DFT results

crystal	space group	case	method	remark	result
NbTi3Se6Te2	P3m1	-	optPBE-vdW	-	N(E) within ~0.4 eV of EF 0.651 states/eV per atom
ordered Zr0.5Ti1.5B	P-1	under biaxial strain of -0.75% in the (100) plane	DFT-PBEsol	-	N(E) within ~0.4 eV of EF 0.760 states/eV per atom; ΔE vs. the undeformed cell 1.584 meV per atom; average in-plane normal stress (+ tensile, − compressive) -2.521 GPa
Mn2FePtNi8	Cm	under biaxial strain of +1.6% in the (100) plane	DFT-PBEsol	-	N(E) within ~0.4 eV of EF 0.917 states/eV per atom; spin polarization ratio near the Fermi energy -8.05 %; maximum local spin moment 3.287 Bohr magnetons; ΔE vs. the undeformed cell 6.958 meV per atom; average in-plane normal stress (+ tensile, − compressive) 6.075 GPa
TaRe3S4Te4	Pm	-	r²SCAN+D3(BJ)	-	N(E) within ~0.4 eV of EF 0.200 states/eV per atom
MnAu7	I4/mmm	-	BEEF-vdW	-	N(E) within ~0.4 eV of EF 0.410 states/eV per atom; maximum local spin moment 4.117 Bohr magnetons
MnNi10	C2/m	uniaxial strain ∥ [010]: +3.6%	DFT (r2SCAN)	-	N(E) within ~0.4 eV of EF 0.987 states/eV per atom; spin polarization ratio near the Fermi energy -67.41 %; maximum local spin moment 3.532 Bohr magnetons
Si2SbTe2Se	Pm	-	optB88-vdW	-	N(E) within ~0.4 eV of EF 0.251 states/eV per atom
CaCu2O3	Pmmn	under biaxial strain of +0.5% in the (001) plane	r²SCAN+D3(BJ)-ATM	-	N(E) within ~0.4 eV of EF 0.279 states/eV per atom; ΔE vs. the undeformed cell 0.401 meV per atom; average in-plane normal stress (+ tensile, − compressive) 1.014 GPa
Co6Mg3Al2Si	Immm	under 1.5 GPa	AM05	-	N(E) within ~0.4 eV of EF 0.679 states/eV per atom
ordered Cu2Zn0.5Cd0.5AlTe4	Amm2	under biaxial strain of +1% in the (001) plane, other dimensions fixed	DFT-PBEsol	-	N(E) within ~0.4 eV of EF 0.468 states/eV per atom; ΔE vs. the undeformed cell 1.896 meV per atom; average in-plane normal stress (+ tensile, − compressive) 1.098 GPa
MnCo2Al	P42/mmc	-	mBEEF	doubtful: the average over energy may be far from the value at the Fermi level itself, and can even change the other way	N(E) within ~0.4 eV of EF 0.669 states/eV per atom
Ti3GaN2	P63/mmc	-	optB88-vdW	-	N(E) within ~0.4 eV of EF 0.494 states/eV per atom
UAsSb	P4/nmm	-	DFT (r2SCAN)	-	N(E) within ~0.4 eV of EF 0.838 states/eV per atom; maximum local spin moment 2.016 Bohr magnetons
PdNi8CuSn2	P3m1	-	AM05	-	N(E) within ~0.4 eV of EF 1.254 states/eV per atom
orthorhombic TiNiSi	-	uniaxial strain ∥ [100]: -1%	OFR2	-	N(E) within ~0.4 eV of EF 0.524 states/eV per atom
Sc3Ni2Cu	P-3m1	-	DFT-PBEsol	-	N(E) within ~0.4 eV of EF 0.714 states/eV per atom
FeBiO4	I41/a	under 1.5 GPa	DFT (r2SCAN)	-	N(E) within ~0.4 eV of EF 0.246 states/eV per atom; spin polarization ratio near the Fermi energy 60.92 %; maximum local spin moment 2.710 Bohr magnetons
Zr3Bi2As	Cmcm	-	r²SCAN+SOC	-	N(E) within ~0.4 eV of EF 0.515 states/eV per atom
V5Rh6Ni	Immm	-3% uniaxial strain along [100], other dimensions held	hybrid DFT (HSE06)	-	N(E) within ~0.4 eV of EF 0.554 states/eV per atom; ΔE vs. the undeformed cell 13.28 meV per atom; tension-positive uniaxial stress -10.95 GPa
Ta4V6PbSi	P-3m1	at the lattice parameters of Ta4V6GeSi	DFT (r2SCAN)	-	N(E) within ~0.4 eV of EF 0.962 states/eV per atom
HgInGa4Se8	P-42m	under biaxial strain of +0.5% in the (001) plane	DFT-PBEsol	-	N(E) within ~0.4 eV of EF 0.286 states/eV per atom
YCu7O12	Im-3	-	DFT-PBEsol	-	N(E) within ~0.4 eV of EF 0.439 states/eV per atom
Hf4SnSe8Te2	P3m1	-	DFT (LDA)	-	N(E) within ~0.4 eV of EF 0.155 states/eV per atom
WV2MoSe8	Cm	-2.4% biaxial strain in the (100) plane	r²SCAN+D3(BJ)	-	N(E) within ~0.4 eV of EF 0.379 states/eV per atom; ΔE vs. the undeformed cell 16.30 meV per atom; average in-plane normal stress (+ tensile, − compressive) -5.593 GPa
ordered Ag2Sn0.5Si0.5S3	Cm	-	WC	-	N(E) within ~0.4 eV of EF 0.111 states/eV per atom
InSb4Se7	P-3m1	-	hybrid DFT (HSE06)	-	N(E) within ~0.4 eV of EF 0.219 states/eV per atom
LaIn2	Cmmm	-	r²SCAN+SOC	-	N(E) within ~0.4 eV of EF 0.520 states/eV per atom
Pt3O4 (platinum(II,IV) oxide)	Pm-3n	-1.5% axial strain along [001] at fixed cross-section	DFT (r2SCAN)	doubtful	N(E) within ~0.4 eV of EF 0.599 states/eV per atom
MnFe5Ni2	P42/mmc	-	WC	-	N(E) within ~0.4 eV of EF 1.153 states/eV per atom; spin polarization ratio near the Fermi energy -38.33 %; maximum local spin moment 2.720 Bohr magnetons
Hf5Ga4	P63/mcm	at the lattice parameters of Hf5Al4	optB88-vdW	-	N(E) within ~0.4 eV of EF 0.864 states/eV per atom
ordered Al0.5In0.5Bi2Se4	P2/m	uniaxial strain ∥ [100]: -1%	r²SCAN-L	-	N(E) within ~0.4 eV of EF 0.374 states/eV per atom
SrCd2YTe4	Cmmm	-	r²SCAN-L	-	N(E) within ~0.4 eV of EF 0.276 states/eV per atom